DFT results

transition-state theory with Eckart tunneling on ωB97M-V//ωB97X-D3(BJ) gives the gas-phase oxygen transfer MoO2(acac)2 + CO → MoO(acac)2 + CO2 (acac: acetylacetonate) (remark: this method missed its lab check on rates; spin-contaminated) a log10 of the reaction probability per collision (100 °C, high-pressure limit) of -22.9, a log10 of the reaction probability per collision (200 °C, high-pressure limit) of -19.0, a log10 of the reaction probability per collision (300 °C, high-pressure limit) of -16.5 and a log10 of the reaction probability per collision (400 °C, high-pressure limit) of -14.7. PBEsol predicts that wurtzite BeO alloyed with Zn at 41.7% of the cation sites (relaxed lattice parameters and positions (zero stress), one Be₂₈Zn₂₀O₄₈ SQS, no configurational averaging) (remark: not checked against measurements) has an electromechanical coupling kt² of 2.5 %. LAK on r2SCAN geometries predicts that a Ga atom (neighbours O at 1.83, 1.84 and 1.89 Å; nearest metal Ga at 3.02 Å; 1.77 Å from the defect) with the most spin in its sphere at an O vacancy (charge +1; the missing O was bonded to 3 Ga; nearest metals Ga at 1.8 Å, Ga at 2.5 Å, Ga at 2.7 Å, In at 3.0 Å and Ga at 3.3 Å) in In-Ga-O in the amorphous phase (In:Ga at. ratio 1:1) (remark: a learned potential made the glass; it may ionize in a larger cell; this form is never the stable one in HSE06) has a net s spin on the atom (in its PAW sphere) of 0.119 electrons, a net p spin on the atom (in its PAW sphere) of 0.100 electrons and a net d spin on the atom (in its PAW sphere) of 0.004 electrons. B2GP-PLYP-D3(BJ)//ωB97X-D3(BJ) gives the removal of OH from gaseous Pb(OH)₃ to leave Pb(OH)₂ (remark: not checked against measurements) a bond dissociation energy at 0 K of 0.80 eV. r2SCAN+rVV10 predicts that Mg single atom on defective free-standing 1H-WSe₂ monolayer with a seven-atom vacancy (1 W + its 6 Se neighbours) (adsorption geometry, 74-atom sheet under periodic boundary conditions) has a highest filled level relative to the vacuum (on the atom's side) of -5.40 eV and a lowest empty level relative to the vacuum (on the atom's side) of -5.13 eV. LDA predicts that Hf₀.₅Zr₀.₅O₂ in the tetragonal P42/nmc phase with 6.25% silicon substitution on the cation sublattice (in-plane lattice fixed to the polar phase's (001) plane at +1% biaxial strain, most stable orientation of this phase, one Hf₁₅Zr₁₅Si₂O₆₄ special quasirandom structure) (remark: not checked against measurements; the tetragonal cell is distorted, and is tetragonal only on average) has a shortest edge of the pseudocubic cell of 4.971 Å, a middle edge of the pseudocubic cell of 5.029 Å and a longest edge of the pseudocubic cell of 5.279 Å. RPBE on rescaled r2SCAN geometries predicts that a suspended 1.32 nm diameter [100]-oriented nanowire of Au [No. 225] (32 atoms per unit cell) has a density of states at the Fermi level of 0.354 states/(eV atom). ωB97M-V//ωB97X-D3(BJ) predicts that gaseous SiH3CH2CH2SiH2 (remark: not checked against measurements) has an adiabatic electron affinity of 1.47 eV.